First-principles data

compound, space group, observed, theory, result
MgNi2O3, I4/mmm, -, r²SCAN, highest magnetic moment on any atom 1.58 μB; volume magnetization μ0M 0.00 T; energy of the lowest non-ferromagnetic order relative to the ferromagnetic state -149 meV per magnetic atom
cubic perovskite RbPdF3, -, -, HSE06, highest magnetic moment on any atom 1.38 μB; volume magnetization μ0M 0.00 T
Cr2ThO6, Fddd, -, r²SCAN+rVV10, highest magnetic moment on any atom 1.65 μB; volume magnetization μ0M 0.00 T; energy of the lowest non-ferromagnetic order relative to the ferromagnetic state -10 meV per magnetic atom
Ba2Ru3Zn14, R-3m, -, r²SCAN, highest magnetic moment on any atom 0.48 μB; volume magnetization μ0M 0.08 T; absolute DOS spin polarization at EF 3 %; energy of the lowest non-ferromagnetic order relative to the ferromagnetic state 14 meV per magnetic atom
Fe3Cr7O16, Pm, -, r²SCAN+U, highest magnetic moment on any atom 3.83 μB; volume magnetization μ0M 0.17 T; absolute DOS spin polarization at EF 100 %; energy of the lowest non-ferromagnetic order relative to the ferromagnetic state -93 meV per magnetic atom
KNiCl3 (potassium nickel trichloride), Pm-3m, -, r²SCAN+rVV10, highest magnetic moment on any atom 1.50 μB; volume magnetization μ0M 0.00 T; energy of the lowest non-ferromagnetic order relative to the ferromagnetic state -240 meV per magnetic atom
NiPtO3, R-3, -, r²SCAN, highest magnetic moment on any atom 1.59 μB; volume magnetization μ0M 0.00 T; energy of the lowest non-ferromagnetic order relative to the ferromagnetic state -6 meV per magnetic atom
Rb2MnI6, Fm-3m, -, PBE, highest magnetic moment on any atom 3.22 μB; volume magnetization μ0M 0.00 T; energy of the lowest non-ferromagnetic order relative to the ferromagnetic state -5.5 meV per magnetic atom
LiFe2SbO6, Pmn21, -, r²SCAN, highest magnetic moment on any atom 3.83 μB; volume magnetization μ0M 0.00 T; energy of the lowest non-ferromagnetic order relative to the ferromagnetic state -174 meV per magnetic atom
Mn5Co2GaC, I4mm, -, r²SCAN, highest magnetic moment on any atom 3.65 μB; volume magnetization μ0M 0.63 T; absolute DOS spin polarization at EF 39 %; energy of the lowest non-ferromagnetic order relative to the ferromagnetic state -50.6 meV per magnetic atom
MnRh, Pbcm, "MnRh (tetragonal CuAu (L1_0) type, P4/mmm): ordered moment = 2.3 μB (for Mn, 77 K, neutron diffraction)", PBE, highest magnetic moment on any atom 3.22 μB; volume magnetization μ0M 0.00 T; absolute DOS spin polarization at EF 0.0 %; energy of the lowest non-ferromagnetic order relative to the ferromagnetic state -325 meV per magnetic atom
Fe2SnI8, C2/m, -, r²SCAN+rVV10, highest magnetic moment on any atom 3.64 μB; volume magnetization μ0M 0.00 T; energy of the lowest non-ferromagnetic order relative to the ferromagnetic state -42 meV per magnetic atom